{"formula": "GB diffusion of Pt in the Σ5 (310)[001] symmetric tilt GB of fcc Rh", "xc": "r2SCAN", "remark": "this method missed its lab check", "vacancy-mediated migration barrier of substitutional Pt on Rh sites along [001], as an Pt–vacancy pair [eV]": 1.04, "vacancy-mediated migration barrier of substitutional Pt on Rh sites along [1-30], as an Pt–vacancy pair [eV]": 1.08, "diffusion barrier of the Pt interstitial or interstitialcy along [1-30] [eV]": 0.59}